First-principles data

[DFT (LDA)] Lu-substituted wurtzite GaN (8.33% cation-site substitution), single-domain (0001) epitaxial film, +1% biaxial strain, alloy modeled by one Ga44Lu4N48 SQS (remark: not checked against measurements): stiffness tensor element c11 = 318 GPa, stiffness tensor element c12 = 126 GPa, stiffness tensor element c13 = 107 GPa, stiffness tensor element c33 = 326 GPa, stiffness tensor element c44 = 90 GPa
[DFT-PBEsol] Y/F co-substituted polar orthorhombic ZrO2, Y at 12.5% of the cation sublattice and F at 6.25% of the anion sublattice, 0 GPa, Zr28Y4O60F4 quasirandom supercell, single configuration, single domain, 1-axis on the long axis, 3-axis on the polarization vector as defined from cubic fluorite (remark: not checked against measurements): stiffness tensor element c11 = 346 GPa, stiffness tensor element c22 = 355 GPa, stiffness tensor element c33 = 349 GPa, stiffness tensor element c23 = 125 GPa, stiffness tensor element c13 = 111 GPa, stiffness tensor element c12 = 139 GPa
[DFT (LDA)] polar Pca2₁ ZrO2 containing Sc on 6.25% of cation sites together with compensating O-site vacancies on 1.56% of O sites, (001) thin film under 0% epitaxial strain, equal biaxial, one Zr30Sc2O63 SQS supercell, single-domain, Cartesian 1 along the longest lattice vector of the polar cell, 3 along +P with fluorite as the zero of polarization (remark: not checked against measurements): stiffness tensor element c11 = 387 GPa, stiffness tensor element c22 = 386 GPa, stiffness tensor element c33 = 379 GPa, stiffness tensor element c23 = 134 GPa, stiffness tensor element c13 = 129 GPa, stiffness tensor element c12 = 163 GPa
[DFT-HSE06] wurtzite-structure GaN containing 8.33 at.% beryllium and 8.33 at.% zirconium relative to total cations, single-domain, fully relaxed Ga40Be4Zr4N48 supercell, one special quasi-random structure (remark: not checked against measurements): stiffness tensor element c11 = 335 GPa, stiffness tensor element c12 = 131 GPa, stiffness tensor element c13 = 107 GPa, stiffness tensor element c33 = 343 GPa, stiffness tensor element c44 = 90 GPa
[r2SCAN+rVV10] wurtzite GaN with In on 33.3% of the cation sites, (0001) film at +3% biaxial strain, one quasi-random Ga32In16N48 cell, single domain (remark: not checked against measurements): stiffness tensor element c11 = 262 GPa, stiffness tensor element c12 = 90 GPa, stiffness tensor element c13 = 89 GPa, stiffness tensor element c33 = 271 GPa, stiffness tensor element c44 = 81 GPa
[DFT-PBEsol] Y-substituted wurtzite Al0.83Sc0.17N (12.5% cation-site substitution), single-domain, fully relaxed Al34Sc8Y6N48 supercell, one special quasi-random structure (remark: not checked against measurements): stiffness tensor element c11 = 276 GPa, stiffness tensor element c12 = 144 GPa, stiffness tensor element c13 = 125 GPa, stiffness tensor element c33 = 208 GPa, stiffness tensor element c44 = 90 GPa
[DFT-PBEsol] wurtzite AlN with Mg on 8.33% of the cation sites and Hf on 8.33% of the cation sites, (0001) film at +1% biaxial strain, one quasi-random Al40Mg4Hf4N48 cell, single domain (remark: not checked against measurements): stiffness tensor element c11 = 319 GPa, stiffness tensor element c12 = 127 GPa, stiffness tensor element c13 = 114 GPa, stiffness tensor element c33 = 250 GPa, stiffness tensor element c44 = 105 GPa
[DFT-PBEsol] wurtzite AlN with Mg on 16.7% of the cation sites and Hf on 16.7% of the cation sites, (0001) film at -2% biaxial strain, one quasi-random Al32Mg8Hf8N48 cell, single domain (remark: not checked against measurements): stiffness tensor element c11 = 310 GPa, stiffness tensor element c12 = 150 GPa, stiffness tensor element c13 = 121 GPa, stiffness tensor element c33 = 262 GPa, stiffness tensor element c44 = 79 GPa
[DFT-r2SCAN] polar Pca2₁ ZrO2 containing Al on 6.25% of cation sites together with compensating O-site vacancies on 1.56% of O sites, (001) thin film under -3% epitaxial strain, equal biaxial, one Zr30Al2O63 SQS supercell, single-domain, Cartesian 1 along the longest lattice vector of the polar cell, 3 along +P with fluorite as the zero of polarization (remark: not checked against measurements): stiffness tensor element c11 = 409 GPa, stiffness tensor element c22 = 400 GPa, stiffness tensor element c33 = 431 GPa, stiffness tensor element c23 = 160 GPa, stiffness tensor element c13 = 125 GPa, stiffness tensor element c12 = 195 GPa
[r2SCAN+rVV10] wurtzite AlN with As on 8.33% of the anion sites, stress-free, Al48N44As4 cell, single domain (remark: not checked against measurements): stiffness tensor element c11 = 359 GPa, stiffness tensor element c12 = 131 GPa, stiffness tensor element c13 = 93 GPa, stiffness tensor element c33 = 366 GPa, stiffness tensor element c44 = 107 GPa
[DFT-HSE06] wurtzite Al0.75Sc0.25N:Hf with 12.5% cation-site substitution and 4.17% of cation sites vacant for charge compensation, single-domain, fully relaxed Al28Sc12Hf6N48 supercell, one special quasi-random structure (remark: not checked against measurements): stiffness tensor element c11 = 287 GPa, stiffness tensor element c12 = 158 GPa, stiffness tensor element c13 = 126 GPa, stiffness tensor element c33 = 190 GPa, stiffness tensor element c44 = 114 GPa
[DFT-r2SCAN] polar orthorhombic (space group No. 29) ZrO2 co-substituted with Y (12.5% of cation sites) and Ti (6.25% of cation sites) plus compensating O-site vacancies (3.12% of O sites), 0 GPa, Zr26Y4Ti2O62 quasirandom supercell, single configuration, single domain, 1-axis on the long axis, 3-axis on the polarization vector as defined from cubic fluorite (remark: not checked against measurements; the polar phase is strongly distorted): stiffness tensor element c11 = 333 GPa, stiffness tensor element c22 = 379 GPa, stiffness tensor element c33 = 378 GPa, stiffness tensor element c23 = 125 GPa, stiffness tensor element c13 = 102 GPa, stiffness tensor element c12 = 132 GPa